Computed values

r2SCAN meta-GGA gives Ag4Au4Ga2Sb [C2/m] an E_f of -0.03 eV/atom.
r2SCAN+SOC predicts that ThSi2-type YSi2 has an E_f of -0.58 eV/atom.
HSE06 hybrid DFT predicts that Zr4Pd2Bi5Sb [Fmm2] (remark: doubtful: it includes the strain energy of another functional's geometry) has an E_f of -0.49 eV/atom.
PET-OMat-S (machine-learned potential) gives Ba3Sr2CaPd3Ag3 [C2] an E_f of -0.43 eV/atom.
MACE-MPA-0 (machine-learned potential) predicts that Ti4Cu5Ag7 [P-43m] has an E_f of 0.10 eV/atom.
HSE06 hybrid DFT predicts that Mg2Pd2Ga3 [C2/m] (remark: doubtful: it includes the strain energy of another functional's geometry) has an E_f of -0.64 eV/atom.
DFT-LDA predicts that Ge3SSeTe [Cm] (remark: doubtful: it includes the strain energy of another functional's geometry) has an E_f of -0.22 eV/atom.
PET-MAD-S 1.6 (machine-learned potential) predicts that BaCaZn2Sn2 [P-3m1] (remark: doubtful: it relaxed to a cell whose proportions differ from the given one's by over 8%) has an E_f of -0.63 eV/atom.
r2SCAN meta-GGA predicts that AuCu2Ag4In2 [Cm] has an E_f of -0.01 eV/atom.
MACE-MPA-0 (machine-learned potential) gives VCr2Fe6 [Immm] an E_f of 0.02 eV/atom.
DFT-LDA gives Cu2ZnGa2Se5 [Cm] an E_f of -0.49 eV/atom.
r2SCAN-L predicts that NiAs-type ScTe [P63/mmc] (remark: doubtful: it includes the strain energy of another functional's geometry) has an E_f of -1.27 eV/atom.
PET-MAD-S 1.6+D3(BJ) (machine-learned potential) gives Sb6S4Te5 [C2/m] an E_f of -0.18 eV/atom.
r2SCAN meta-GGA predicts that Hf5Rh4Zn [P4/mmm] has an E_f of -0.75 eV/atom.
HSE06 hybrid DFT gives Hf3Co6B3SiGe2 [Fmm2] an E_f of -0.40 eV/atom.
MACE-MPA-0 (machine-learned potential) predicts that Sc3AlO6 [Cmc2_1] has an E_f of -3.50 eV/atom.
r2SCAN meta-GGA gives Ti3Rh3Pt3Cu2Pd [P-1] an E_f of -0.75 eV/atom.
BEEF-vdW predicts that Pd8Al2Sb [C2/m] (remark: doubtful: it includes the strain energy of another functional's geometry) has an E_f of -0.56 eV/atom.
HSE06 hybrid DFT gives La2Pd6B [P-3m1] (remark: doubtful: it includes the strain energy of another functional's geometry) an E_f of -0.88 eV/atom.
r2SCAN meta-GGA gives K2Na2HgAs2 [R-3m] an E_f of -0.52 eV/atom.
SCAN+rVV10 predicts that Ti3TaC2N2 [R-3m] (remark: doubtful: it includes the strain energy of another functional's geometry) has an E_f of -1.47 eV/atom.
HSE06 hybrid DFT predicts that SrCuBi [P-6m2] (remark: doubtful: it includes the strain energy of another functional's geometry) has an E_f of -0.64 eV/atom.
r2SCAN meta-GGA gives Sc4IrBi2 [I4/mcm] an E_f of -0.88 eV/atom.
r2SCAN meta-GGA gives RhPt4 [I4/m] an E_f of -0.01 eV/atom.